[r2SCAN] La₂AgAl₂ (C2/m): C44 = 32.2 GPa, C55 = 12.6 GPa, C66 = 25.3 GPa, C15 = 5.6 GPa, C25 = -1.0 GPa, C35 = 11.8 GPa